First-principles data

crystal	space group	functional	remark	energy of formation [eV/atom]
Rb2HfF6	P-3m1	PET-MAD-S 1.6 (machine-learned potential)	-	-3.7
HfTaNbAu	I4/mmm	PET-OMat-S (machine-learned potential)	-	-0.2
BaCu2AlS4	I-42m	optB86b-vdW	doubtful: it includes the strain energy of another functional's geometry	-1.1
TiWN2	I41/amd	r2SCAN+rVV10	doubtful: it includes the strain energy of another functional's geometry	-1.0
V2CGe	R-3m	r2SCAN+SOC	-	-0.5
ScAgZnAl	F-43m	r2SCAN+rVV10	doubtful: it includes the strain energy of another functional's geometry	-0.3
KBr3	R-3m	DFT-LDA	-	-1.2
Hf2V3Pt	R-3m	HSE	doubtful: it includes the strain energy of another functional's geometry	-0.5